We ran r²SCAN on PbSi3C3Sn [Pm] and found that its shortest Sn nearest-neighbour distance is 2.242 Å and its longest Sn bond length in the first coordination shell is 2.468 Å.
We ran r²SCAN on intermetallic Ag10InSn [#12] and found that its shortest Sn nearest-neighbour distance is 2.939 Å and its longest Sn bond length in the first coordination shell is 3.000 Å.
When intermetallic MgSn5 [#189] (+2.25% uniaxial strain along [0001]) is calculated with GGA-PBEsol (remark: doubtful: the k-mesh, or the interpolation on it, may be too coarse), the shortest Sn nearest-neighbour distance is 3.216 Å.
When SnPb3F4Br4 [#8] is calculated with rVV10, the shortest Sn nearest-neighbour distance is 2.216 Å and the longest Sn bond length in the first coordination shell is 2.341 Å.